formula	symmetry	case	functional	remark	result
C14H18Au2Cl4N2	C2/m	-0.75% biaxial strain in the (001) plane	HSE06+D3	-	longest distance from Cl to its first shell of neighbours 2.672 Å; strain normal to the (001) plane 0.400 %
potassium tetrachloroplumbate(II) (K2PbCl4)	#12	+1.6% equibiaxial strain in (001)	HSE06	-	longest distance from Cl to its first shell of neighbours 3.307 Å; strain normal to the (001) plane -1.195 %
FeTeCl7	#1	external pressure of 4 GPa	r²SCAN+D3(BJ)	-	longest distance from Cl to its first shell of neighbours 2.332 Å; change in volume -16.28 %
C2Cl2FNS	#19	+2.4% equibiaxial strain in (001)	HSE06+D3	-	longest distance from Cl to its first shell of neighbours 1.750 Å; strain normal to the (001) plane -1.955 %
C4H20B4Cl2N2O6	#2	external pressure of 3 GPa	HSE06+D3	-	longest distance from Cl to its first shell of neighbours 2.122 Å; change in volume -14.95 %
C16H4Cl4N4	#2	-	HSE06+D3	-	longest distance from Cl to its first shell of neighbours 1.705 Å
C2Cl16Si6	#2	-	r²SCAN+D3(BJ)	-	longest distance from Cl to its first shell of neighbours 2.033 Å
C12H16Cl2AuN4O2	#2	+1.6% equibiaxial strain in (001)	r²SCAN+D3(BJ)	-	longest distance from Cl to its first shell of neighbours 2.674 Å; strain normal to the (001) plane -0.964 %
C14H8ClNO2	#19	external pressure of 1.5 GPa	r²SCAN+D3(BJ)	-	longest distance from Cl to its first shell of neighbours 1.727 Å; change in volume -8.963 %
Ag2TeCl6	#148	+1% biaxial strain in (11-20), no Poisson relaxation	r²SCAN+D3(BJ)	doubtful	longest distance from Cl to its first shell of neighbours 2.917 Å
chromium thiochloride (CrSCl)	#59	+0.5% equibiaxial strain in (001)	rev-vdW-DF2	-	longest distance from Cl to its first shell of neighbours 2.362 Å; strain normal to the (001) plane -0.503 %
C2H6Cl5SeTa	#36	-	HSE06+D3	-	longest distance from Cl to its first shell of neighbours 2.330 Å
GeCl2Br2	#15	external pressure of 1.5 GPa	HSE06+D3	-	longest distance from Cl to its first shell of neighbours 2.117 Å; change in volume -17.92 %
Ta2GaCl6	#12	-1% equibiaxial strain in (001)	r²SCAN+rVV10	-	longest distance from Cl to its first shell of neighbours 2.543 Å; strain normal to the (001) plane 0.379 %
AuCl3	P21/c	at 1 GPa	r²SCAN+D3(BJ)	-	longest distance from Cl to its first shell of neighbours 2.350 Å; change in volume -6.123 %
C8H2Cl4O4	#12	external pressure of 1.5 GPa	HSE06+D3	-	longest distance from Cl to its first shell of neighbours 1.696 Å; change in volume -12.93 %
C2Cl4N3P	#63	-3% strain applied along the [001] axis	HSE06+D3	-	longest distance from Cl to its first shell of neighbours 1.962 Å; mean transverse strain 0.263 %
C12H36Cl12O6S6Tc3	#2	external pressure of 3 GPa	r²SCAN+rVV10	-	longest distance from Cl to its first shell of neighbours 2.763 Å; change in volume -14.54 %
C7H7ClO4	#2	-	HSE06+D3	-	longest distance from Cl to its first shell of neighbours 1.720 Å
C12H12Br2Cl2AuN2	P-1	+2.4% uniaxial strain along [100]	r²SCAN+D3(BJ)	-	longest distance from Cl to its first shell of neighbours 1.720 Å
C6Al2Cl10N2S4	#2	external pressure of 3 GPa	HSE06+D3	-	longest distance from Cl to its first shell of neighbours 2.164 Å; change in volume -16.96 %
C4Cl4S3	P-1	-	HSE06+D3	-	longest distance from Cl to its first shell of neighbours 2.034 Å
ScBi2SeS3Cl	Cm	+0.75% biaxial strain in the (001) plane	HSE06	-	longest distance from Cl to its first shell of neighbours 4.174 Å; strain normal to the (001) plane -0.520 %
C9H4Cl3IO	P-1	at 3 GPa	r²SCAN+D3(BJ)	-	longest distance from Cl to its first shell of neighbours 1.723 Å; change in volume -15.05 %